Simulation summary

compound  symmetry  case  method  remark  result
(001)-oriented anatase TiO2 after surface hydroxylation (4.7 × 10¹⁴ terminal OH groups/cm²)  -  N atom (in C4H12N, which has no bond to the surface; bonded to 3 H and C; donating 2 H bonds to O) of reacted BuNH2 (turned into C4H12N (with H from the slab, with no bond to the surface)), 0.78 nm⁻² coverage  r²SCAN on r²SCAN+rVV10 geometries  the real surface's full reconstruction is left out; other products may be lower  Bader effective charge of nitrogen in the ground state -1.24 e; Q_Bader of N (final state, incl. core-hole charge) -1.24 e; ΔN_Bader of the adsorbate (core-hole state minus ground state, overestimates charge transfer) 0.17
OH- and H-passivated Si(100)-2×1 (one of each per dimer, OH lining one side of the row and H the other)  -  N atom (in C11H24N3Zr; bonded to H, 2 C and Zr) of reacted ZrCp(NMe2)3 (turned into C11H24N3Zr (with H from the slab, on O)), 0.85 nm⁻² coverage  r²SCAN on r²SCAN+rVV10 geometries  other products may be lower  Bader effective charge of nitrogen in the ground state -1.17 e; Q_Bader of N (final state, incl. core-hole charge) -1.22 e; ΔN_Bader of the adsorbate (core-hole state minus ground state, overestimates charge transfer) 0.12
wurtzite AlN  P63mc  Hf on Al's site, charge +1, atom: N with 3 Al at 1.89 to 1.91 Å and 1 Hf at 2.02 Å, 2.0 Å from the defect  r2SCAN meta-GGA  -  ground-state partial charge on nitrogen from Bader analysis -2.18 e; Bader charge difference Δq of N (defective minus pristine crystal) 0.22 e
dried a-SiO2 slab with a free OH coverage of 1.4 nm⁻² and strained Si exposed at the surface  -  N atom (bonded to H, C and N) of intact adsorbed 1,2,4-triazole, 0.69 nm⁻² coverage  r²SCAN on r²SCAN+rVV10 geometries  one small patch, and a learned potential made the glass; the surface is metastable, as it has a lower form  Bader effective charge of nitrogen in the ground state -0.89 e
β-N4Si3  P6_3/m  Os_Si, charge 0, atom: N with 2 Si at 1.71 to 1.73 Å and 1 Os at 1.86 Å, 1.9 Å from the defect  r2SCAN meta-GGA  -  ground-state partial charge on nitrogen from Bader analysis -1.83 e; Bader charge difference Δq of N (defective minus pristine crystal) 0.48 e
wurtzite GaN  P63mc  Si on Ga's site, charge +1, atom: N with 1 Si at 1.78 Å and 3 Ga at 2.01 to 2.02 Å, 1.8 Å from the defect  r2SCAN meta-GGA  -  ground-state partial charge on nitrogen from Bader analysis -1.86 e; Bader charge difference Δq of N (defective minus pristine crystal) -0.25 e
bare Ir(111)  -  N atom (in N2; bonded to N, and to Ir of the surface) of reacted N2O (split into N2 (on Ir) and O (on Ir)), coverage 0.98 per nm²  r²SCAN on r²SCAN+rVV10 geometries  other products may be lower  Bader effective charge of nitrogen in the ground state -0.50 e; Q_Bader of N (final state, incl. core-hole charge) -0.77 e; ΔN_Bader of the adsorbate (core-hole state minus ground state, overestimates charge transfer) 0.92
clean (0001) face of Al2O3 in the alpha phase  -  N atom (in C2H6N; bonded to 2 C, and to Al of the surface) of the adsorbed product of the step SiMe3(NMe2) → SiMe3* + NMe2*, 0.73 nm⁻² coverage  r²SCAN on r²SCAN+rVV10 geometries  the product may have lower forms  Bader effective charge of nitrogen in the ground state -1.46 e; Q_Bader of N (final state, incl. core-hole charge) -1.29 e; ΔN_Bader of the adsorbate (core-hole state minus ground state, overestimates charge transfer) 0.13
TiN(111) with a mixed O/OH termination (O:OH = 2:1) filling all sites of the next N layer  -  N atom (bonded to 3 Ti of the surface) of adsorbed atomic N, 1.08 nm⁻² coverage  r²SCAN on r²SCAN+rVV10 geometries  an idealized termination; a bond of the surface opens  Bader effective charge of nitrogen in the ground state -1.43 e; Q_Bader of N (final state, incl. core-hole charge) -1.25 e; ΔN_Bader of the adsorbate (core-hole state minus ground state, overestimates charge transfer) 0.83
bare CoSi2(111), ending in a Si-Co-Si trilayer  -  N atom (bonded to 2 C and Hf) of intact adsorbed Hf(NEtMe)4, coverage 0.91 per nm²  r²SCAN on r²SCAN+rVV10 geometries  the hole is probably overscreened in this small cell  Q_Bader of N (final state, incl. core-hole charge) -1.18 e; ΔN_Bader of the adsorbate (core-hole state minus ground state, overestimates charge transfer) 0.67
O-enriched TiN(001)/monoclinic HfO2(010)/TiN(001) heterostructure (O excess of 3.7 nm⁻²)  -  N atom (bonded to 6 Ti at 2.08 to 2.17 Å; 3.0 Å from the defect's centre; 2.1 Å into the electrode from the electrode's outer plane) at an N vacancy (4.2 Å into the electrode from the electrode's outer plane) in a stack  r2SCAN meta-GGA  one small model of the interface  Bader atomic charge Q_B(N) in the electronic ground state -1.85 e
bare h-La2O3(0001)  -  N atom (in C6H18HfN3; bonded to 2 C and Hf; one of 2 alike) of the adsorbed product of the step Hf(NMe2)4 → Hf(NMe2)3* + NMe2*, 0.83 nm⁻² coverage  r²SCAN on r²SCAN+rVV10 geometries  the product may have lower forms  Bader effective charge of nitrogen in the ground state -1.29 e; range (max − min) of N 1s shifts over like atoms in the initial-state approximation 0.26 eV
BN  F-43m  C on B's site next to a vacancy of B, charge -2, atom: N with 3 B at 1.46 Å, 1.7 Å from the defect  r2SCAN meta-GGA  -  ground-state partial charge on nitrogen from Bader analysis -2.20 e; Bader charge difference Δq of N (defective minus pristine crystal) -0.01 e
bare Rh(111) surface  -  N atom (in C2H6N; bonded to 2 C, and to 2 Rh of the surface) of the adsorbed product of the step Hf(NMe2)4 → Hf(NMe2)3* + NMe2*, 1.01 nm⁻² coverage  r²SCAN on r²SCAN+rVV10 geometries  the product may have lower forms  Bader effective charge of nitrogen in the ground state -1.02 e; Q_Bader of N (final state, incl. core-hole charge) -1.10 e; ΔN_Bader of the adsorbate (core-hole state minus ground state, overestimates charge transfer) 0.78
rutile O2Sn  P4_2/mnm  F_O–N_O pair, charge 0, atom: N with 3 Sn at 2.00 to 2.03 Å, part of the defect  r2SCAN meta-GGA  -  ground-state partial charge on nitrogen from Bader analysis -1.54 e
Si2N2O  Cmc21  interstitial H, charge -1, atom: N with 3 Si at 1.69 to 1.98 Å, 3.5 Å from the defect  r2SCAN meta-GGA  -  ground-state partial charge on nitrogen from Bader analysis -2.26 e; Bader charge difference Δq of N (defective minus pristine crystal) 0.05 e
IrAl  Pm-3m  N trapped at a vacancy of Ir, N next to 4 Al and 1 Ir  r2SCAN meta-GGA  the real crystal is probably full of vacancies, unlike this ideal one  N Bader charge -2.12 e; N Bader volume 12.5 Å^3
a-ZrO2 between two TiN(001) contacts (5.2 extra O/nm²)  -  N atom (bonded to 6 Ti at 2.11 to 2.23 Å; 2.2 Å into the electrode from the electrode's outer plane) in a stack  r2SCAN meta-GGA  one small model of the interface  Bader atomic charge Q_B(N) in the electronic ground state -1.79 e
monoclinic HfO2  P2_1/c  Al_Hf–N_O pair, charge +2, on the O site with 3 Hf at 2.04 to 2.14 Å, atom: N with 2 O at 1.43 to 1.47 Å, 1 Al at 1.89 Å and 1 Hf at 2.43 Å, part of the defect  r2SCAN meta-GGA  -  ground-state partial charge on nitrogen from Bader analysis -0.33 e
structurally distorted (100)-oriented cubic TaN with a bare surface  -  surface N atom (bonded to 4 Ta, and to Al of the adsorbate; 0.3 Å above the adsorbate-free surface's top heavy atom) beside intact adsorbed AlCl3, 0.65 nm⁻² coverage  r²SCAN on r²SCAN+rVV10 geometries  the thin slab distorts; the surface is metastable, as it has a lower form  Bader effective charge of nitrogen in the ground state -1.87 e; Q_Bader of N (final state, incl. core-hole charge) -1.54 e
bare Mo(110) surface  -  N atom (bonded to 2 N, and to Mo of the surface) of intact adsorbed benzotriazole, 0.89 nm⁻² coverage  r²SCAN on r²SCAN+rVV10 geometries  -  Bader effective charge of nitrogen in the ground state -0.36 e; Q_Bader of N (final state, incl. core-hole charge) -0.50 e; ΔN_Bader of the adsorbate (core-hole state minus ground state, overestimates charge transfer) 0.83
ordered Hf0.5Zr0.5O2  Pc  N_O–W_Hf pair, polar orthorhombic phase, Hf and Zr in alternate (001) planes, charge +1, on the O site with 2 Hf at 2.04 to 2.13 Å and 1 Zr at 2.17 Å, atom: N with 1 W at 1.76 Å, 1 Hf at 2.30 Å and 1 Zr at 2.34 Å, part of the defect  r2SCAN meta-GGA  -  ground-state partial charge on nitrogen from Bader analysis -1.28 e
Al3Ti  I4/mmm  N diffusing interstitially, highest saddle point along the three-dimensional migration path, N adjacent to 3 Al and 1 Ti  r2SCAN meta-GGA  -  N Bader charge -2.37 e; N Bader volume 14.7 Å^3
gaseous N,N'-di-tert-butylacetamidine (HtBu-amd)  -  N atom (bonded to 2 C), in the isolated-molecule limit  r²SCAN on r²SCAN+rVV10 geometries  -  Bader effective charge of nitrogen in the ground state -1.30 e; Q_Bader of N (final state, incl. core-hole charge) -1.18 e
pristine am-InGaZnO4 surface  -  N atom (bonded to 3 Si, and to Zn of the surface) of intact adsorbed trisilylamine, 0.86 nm⁻² coverage  r²SCAN on r²SCAN+rVV10 geometries  one small patch, and a learned potential made the glass; at best metastable, as a reacted form is lower  Bader effective charge of nitrogen in the ground state -2.18 e; Q_Bader of N (final state, incl. core-hole charge) -1.69 e; ΔN_Bader of the adsorbate (core-hole state minus ground state, overestimates charge transfer) 0.27
bare NiAl(110)  -  N atom (bonded to 2 C and Si, and to Al of the surface) of intact adsorbed SiH2(NMe2)2, coverage 1.08 per nm²  r²SCAN on r²SCAN+rVV10 geometries  -  Bader effective charge of nitrogen in the ground state -1.62 e; Q_Bader of N (final state, incl. core-hole charge) -1.38 e; ΔN_Bader of the adsorbate (core-hole state minus ground state, overestimates charge transfer) 0.59
Ru(0001), with a quarter layer of O in hcp hollows (2×2)  -  N atom (bonded to 2 C and Ta; one of 5 alike) of intact adsorbed Ta(NMe2)5, coverage 0.99 per nm²  r²SCAN on r²SCAN+rVV10 geometries  -  Bader effective charge of nitrogen in the ground state -1.29 e; range (max − min) of N 1s shifts over like atoms in the initial-state approximation 0.55 eV
bixbyite In2O3  -  F_O–N_O pair, charge 0, atom: N with 4 In at 2.12 to 2.17 Å, part of the defect  r2SCAN meta-GGA  -  ground-state partial charge on nitrogen from Bader analysis -1.48 e
orthorhombic Hf0.5Zr0.5O2 sandwiched between two TiN(111) electrodes  -  added N atom (bonded to 3 Ti at 2.08 to 2.27 Å and 2 Hf at 2.14 to 2.30 Å; 1.4 Å outside the electrode's outer plane that the polarization points away from) at N on O's site (1.4 Å outside the electrode's outer plane that the polarization points away from) in a stack  r2SCAN meta-GGA  one small model of the interface; the stack's own moments are left out  Bader atomic charge Q_B(N) in the electronic ground state -1.84 e
an extra N atom in amorphous Ta4N5  -  in one cell, at the most stable site, with nearby atoms Ta 2.11, Ta 2.15, Ta 2.17, Ta 2.19, Ta 2.32 Å away  r2SCAN meta-GGA  a most stable site has a host atom moved to another place, and a lower one may have been missed; a learned potential made the glass  net Bader charge of the nitrogen atom -1.65 e; partial atomic volume Ω_N (rough estimate) 2.0 Å^3; maximum host-atom displacement (N atom) 2.51 Å
monoclinic Ga2O3  -  Cl_O–N_O pair, charge 0, on the O site with 3 Ga at 1.84 to 1.94 Å and the O site with 4 Ga at 1.87 to 2.07 Å, atom: N with 4 Ga at 1.87 to 1.96 Å, part of the defect  r2SCAN meta-GGA  -  ground-state partial charge on nitrogen from Bader analysis -1.57 e
bare, unpassivated (110) RuAl  -  N atom (in C8H24N4Ta; bonded to 2 C and Ta; N-C 1.45 Å, N-Ta 2.04 Å) of reacted Ta(NMe2)5 (split into C8H24N4Ta (on Al and Ru), C2H5N (on Al and Ru) and H (on Ru)), 1.00 nm⁻² coverage  r²SCAN on r²SCAN+rVV10 geometries  other products may be lower; the hole is probably overscreened in this small cell; a charge-transfer final state, so the main line may lie higher  Q_Bader of N (final state, incl. core-hole charge) -1.19 e; ΔN_Bader of the adsorbate (core-hole state minus ground state, overestimates charge transfer) 0.84